Simulation summary

SrMgGaGe2 (strontium magnesium gallium germanide) (I-4m2)
functional: r²SCAN
reflectance (450 nm): 55 %
reflectance (550 nm): 54 %
reflectance (633 nm): 48 %
reflectance (650 nm): 47 %

Hf-Rh-Ga compound Hf6Rh7Ga16 (Fm-3m)
functional: r²SCAN
reflectance (450 nm): 50 %
reflectance (550 nm): 53 %
reflectance (633 nm): 49 %
reflectance (650 nm): 48 %